DFT results

Compound  Symmetry  System  Functional  Remark  Result  observed
ScAg2Sb  P4/mmm, no. 123  -  r2SCAN meta-GGA  -  nearest neighbours (Ag–Ag) 2.90 Å; nearest neighbours (Sc–Sb) 2.90 Å  -
Sr4LaTe5  I4/mmm, no. 139  -  r2SCAN+rVV10  -  states at Fermi level with spin-orbit coupling 0.21 per eV per atom  -
TaV6Mo5  Cmmm, no. 65  -  r2SCAN meta-GGA  -  interband ε2 (3 eV) 23; interband ε2 (5 eV) 16  -
Sn2P2Se6  Pc  -  r2SCAN+rVV10  -  elastic constant (C11) 45.7 GPa; elastic constant (C12) 16.5 GPa; elastic constant (C13) 12.3 GPa; elastic constant (C22) 35.5 GPa; elastic constant (C23) 16.5 GPa; elastic constant (C33) 28.9 GPa  -
Ca5Zn2Sb  I4/mcm, no. 140  -  r2SCAN meta-GGA  -  plasma frequency 2.52 eV; rms Fermi velocity 3.23 ×10⁵ m/s; resistivity times mean free path 28.5 ×10⁻¹⁶ Ω m²; lowest plasma frequency 1.72 eV; highest plasma frequency 2.83 eV; resistivity times mean free path along best axis 24.2 ×10⁻¹⁶ Ω m²  -
Ag6TcCl12  R-3  -  r2SCAN+rVV10  -  states at the Fermi level 0.27 per eV per atom  -
Ir3PtGa4  P4/mmm, no. 123  -  r2SCAN meta-GGA  -  elastic constant (C11) 399 GPa; elastic constant (C12) 109 GPa; elastic constant (C13) 188 GPa; elastic constant (C33) 282 GPa; elastic constant (C44) 36.2 GPa; elastic constant (C66) 62.8 GPa  -
Ba2PtSe  P4/mmm, no. 123  -  r2SCAN+rVV10  -  electron density of states mass 1.1 m_e; effective density of conduction states at 300 K 3e+19 per cm³; distance to the next conduction band 0.67 eV; hole mass 0.41 m_e; hole density of states mass 0.66 m_e; effective density of valence states at 300 K 1.3e+19 per cm³  -
KHgUBr6  P-31c  -  r2SCAN+U  -  band centre from the valence band top (filled shells, U 5f) -1.91 eV; electrons per atom (filled shells, Br 4p) 5.3; band centre from the valence band top (filled shells, Br 4p) -2.47 eV  -
Sc2MgPd4Al  P4/mmm, no. 123  -  r2SCAN meta-GGA  metallic, and in good metals electrons carry most of the heat  bulk over shear modulus 3.20; longitudinal sound speed 4.98 km/s; transverse sound speed 2.34 km/s; mean sound speed 2.63 km/s; Debye temperature 308 K; minimum lattice thermal conductivity 0.83 W/(m K)  -
Cs2TlCd2Br7  I4/mmm, no. 139  -  r2SCAN+rVV10  -  hole mass (in the ab plane) 2.3 m_e  -
C14H24F4N4Ti  P-1, no. 2  -  r2SCAN+rVV10  -  field gradient Vzz (Ti) 5.10 ×10²¹ V/m²; field gradient's asymmetry (Ti) 0.21; quadrupole coupling size (Ti) 30.4 MHz; highest NQR line (Ti) 6.50 MHz  -
K2SrHfTe4  P2/m, no. 10  -  r2SCAN+rVV10  -  volume 35.3 Å³ per atom  -
Ag3PO4  R3c, no. 161  -  r2SCAN shifted to the HSE06 gap  -  refractive index at 589 nm (across c) 2.04; refractive index at 589 nm (along c) 2.05  Ag3PO4 (cubic H2_1, P-43n): refractive index = 1.975 (at 589 nm)
ThP2  Pnma, no. 62  -  r2SCAN meta-GGA  -  mean Bader basin volume (Th) 20.6 Å³; mean Bader basin volume (P) 22.7 Å³  -
BaAg5Sn2  Immm, no. 71  -  r2SCAN meta-GGA  -  electrons per atom (filled shells, Ba 5p) 6.0; band centre from the Fermi level (filled shells, Ba 5p) -13.79 eV; electrons per atom (filled shells, Ag 4d) 9.8; band centre from the Fermi level (filled shells, Ag 4d) -4.81 eV; electrons per atom (filled shells, Sn 5s) 1.6; band centre from the Fermi level (filled shells, Sn 5s) -7.39 eV  -
C7H9FO3  P212121, no. 19  -  r2SCAN+rVV10  -  electrons per atom (filled shells, F 2p) 5.4; band centre from the valence band top (filled shells, F 2p) -4.44 eV  -
PdPtAgSb  F-43m, no. 216  recoil-free γ-ray resonance absorption by antimony-121  r2SCAN meta-GGA  -  isomer shift against InSb (Sb) -0.23 mm/s; quadrupole coupling (Sb) 0.00 mm/s  -
HfTaCr  Imma, no. 74  -  r2SCAN meta-GGA  -  largest spin moment within a sphere 2.17 μB; mean spin splitting in the top 1 eV of filled states 0.145 eV; mean spin splitting in the bottom 1 eV of empty states 0.14 eV; largest spin polarisation of a current 22 %; best other order less best altermagnet 7.3 meV per magnetic atom  -
Sc4Ru2CuSn  R-3m, no. 166  -  r2SCAN meta-GGA  -  formation energy -0.52 eV per atom  -
YCo3P2  C2/m, no. 12  -  r2SCAN meta-GGA  -  resistivity times mean free path along worst axis 89.9 ×10⁻¹⁶ Ω m²; spin polarisation of current 12 %  -
GeNb4Se8  P63/mmc, no. 194  -  r2SCAN meta-GGA  -  permittivity at 633 nm (ε1) 14; permittivity at 633 nm (ε2) 7.1  -
Ca8GaGe2  C2/m, no. 12  -  r2SCAN meta-GGA  -  nearest neighbours (Ca–Ge) 3.00 Å; nearest neighbours (Ca–Ga) 3.09 Å  -
C22H32CoN2O10  P1, no. 1  -  r2SCAN+rVV10  -  electrons per atom (filled shells, N 2p) 3.3; band centre from the valence band top (filled shells, N 2p) -5.26 eV; electrons per atom (filled shells, H 1s) 0.6; band centre from the valence band top (filled shells, H 1s) -6.30 eV; electrons per atom (filled shells, Co 3d) 7.3; band centre from the valence band top (filled shells, Co 3d) -1.66 eV  -
SrNiUS4  P21/m, no. 11  -  r2SCAN meta-GGA  -  formation energy -1.56 eV per atom  -
Cr2FeZnN  P4/mmm, no. 123  -  r2SCAN meta-GGA  -  mean interband ε2 from 800 to 2500 nm 22  -
RbGdBeSe3  Cmcm, no. 63  -  r2SCAN+rVV10  -  formation energy -1.61 eV per atom  -
Mn5(PO4)2(P2O7)2  P21/c, no. 14  -  HSE06 hybrid DFT  -  sizes of the largest moments within atomic spheres (Mn) 3.78 μB  -
MgHfRh2  P4/mmm, no. 123  -  r2SCAN meta-GGA  -  width of hyperbolic range 0.00 eV; mean interband ε2 from 800 to 2500 nm 45  -
KMoSbO6  Ima2, no. 46  -  r2SCAN meta-GGA  -  electron mass (along c) 3.0 m_e; electron mass (along a) 14 m_e; electron mass (along b) 21 m_e  -
BaMn(PO4)2  C2/m  -  r2SCAN+U  -  formation energy -2.63 eV per atom  -
HfZrMoRh  P4mm, no. 99  -  r2SCAN meta-GGA  -  quadrupole coupling size (Zr) 0.276 MHz; highest NQR line (Zr) 0.083 MHz; field gradient Vzz (Mo) 8.96 ×10²¹ V/m²; field gradient's asymmetry (Mo) 0.00; quadrupole coupling size (Mo) 4.77 MHz; highest NQR line (Mo) 1.43 MHz  -